[DFT-r2SCAN] CaFeSi (P4/nmm, tetragonal): plasma frequency = 1.30 eV, rms Fermi velocity = 3.65 ×10⁵ m/s, resistivity times mean free path = 110 ×10⁻¹⁶ Ω m², lowest plasma frequency = 0.37 eV, highest plasma frequency = 1.57 eV, resistivity times mean free path along best axis = 76.3 ×10⁻¹⁶ Ω m²
[DFT-r2SCAN] Ta2VPt (P42/mmc): plasma frequency = 2.78 eV, rms Fermi velocity = 2.48 ×10⁵ m/s, resistivity times mean free path = 18.2 ×10⁻¹⁶ Ω m², lowest plasma frequency = 2.32 eV, highest plasma frequency = 2.98 eV, resistivity times mean free path along best axis = 16.4 ×10⁻¹⁶ Ω m²